First-principles data

With DFT-LDA, we obtain for KPb2C2O6F in P63/mmc a direction-averaged hole mass mh (harmonic mean) of 0.775 mₑ.
Calculations on BaSr2Fe2SnO9 in P-3m1 with HSE06 hybrid DFT (remark: doubtful: the cell and its end members may not have kept one structure) yield an enthalpy of mixing ΔH_mix from the P-3m1 end members Sr3Fe2SnO9 and Ba3Fe2SnO9 of 6.439 meV per atom.
With DFT-LDA, we obtain for K2HgCl4 in C2/m (remark: doubtful) a direction-averaged hole mass mh (harmonic mean) of 1.688 mₑ.
Calculations on ordered NbMo0.5W0.5O5 in P-4m2 with r2SCAN meta-GGA yield a density of 5.266 g/cm^3 and an average distance between Mo and its 4 nearest neighbours of 1.807 Å.
Calculations on HfZr3SiC2 in Cmcm with HSE06 hybrid DFT yield a volume of 16 A^3/atom.
With r2SCAN meta-GGA, we obtain for Ba4Cu4Co2O4Se3S in Amm2 (remark: doubtful) a volume of 18 A^3/atom.
With SevenNet-l3i5 (machine-learned potential), we obtain for the Mn-Fe compound Mn3Fe4 in I4mm a modulus of rigidity (Hill average) of 88.50 GPa, a Hill-averaged Young's modulus of 243.1 GPa, a C11 of 485.1 GPa, a C12 of 168.5 GPa, a C13 of 289.2 GPa and a C33 of 435.5 GPa.
Calculations on antimony replacing platinum (SbPt) (site 2 of 2) in ZrTa2Pt2Se10 (zirconium tantalum platinum selenide) in P3m1 (1 in 6) with DFT (PBEsol) (remark: doubtful: it includes the strain energy of another functional's geometry) yield an energy of substitution of 0.9 eV.